First-principles data

GFN1-xTB (tight binding) run on GeSi5N8 (space group I-4), -0.75% uniaxial strain along [110] finished: volume = 10.6 Å³ per atom
r²SCAN+rVV10 run on HfMoSeTe3 (space group P3m1), (0001) biaxial strain, ε_∥ = +2%, ε_⊥ = 0 finished: density of states within about 0.2 eV of the Fermi level = 0.184 states/eV per atom